First-principles data

CaMgIn [P-62m]; r2SCAN; average volume per atom 27 Å³/atom
Li2MgSnTe4 [P2/m]; r2SCAN+rVV10; formation energy -0.7 eV atom⁻¹
Ba3SbN [R3m]; r2SCAN+rVV10; computed E_gap 0.5 eV
Lu3Al2F15 [R-3c]; r2SCAN; ion-clamped dielectric constant 2.00; frequency of the lowest Γ-point optical mode 39 1/cm; highest zone-centre phonon wavenumber with the longitudinal-optical (LO) correction 713 1/cm
ThTe2Br2 [P-1], gap: HSE06, wavelength: 589, thickness: 500; r2SCAN; computed Kane energy EP of the lowest direct interband transition 0.25 eV
TiNbO3N [P-1]; r2SCAN; average volume per atom 10 Å³/atom
rubidium perrhenate [I4_1/amd]; r2SCAN; magnetic moment per atom 0.0 μ_B/atom
YCo2B2 [I4/mmm]; anisotropic Eliashberg theory in PBEsol; critical temperature within the anisotropic Migdal–Eliashberg formalism 0.0 K